Computed values

Task: estimate the r2SCAN meta-GGA result for a (10-1)-oriented surface of Ba4Ce2In2O11 (barium cerium indium oxide) in Pm, #6.
Answer: specific surface energy 0.81 J m-2

Task: estimate the r2SCAN meta-GGA result for a (101)-oriented surface of Sc5Al2O2 (scandium aluminum oxide) in Imma, #74.
Answer: specific surface energy 1.18 J m-2

Task: estimate the r²SCAN+rVV10 result for a (010)-oriented surface of Rb2Cd5As4 (rubidium cadmium arsenide) in Cmcm, #63.
Answer: specific surface energy 0.59 J m-2

Task: estimate the r2SCAN meta-GGA result for the (11-20) LiSbO3 surface in R3c, #161.
Answer: specific surface energy 1.65 J m-2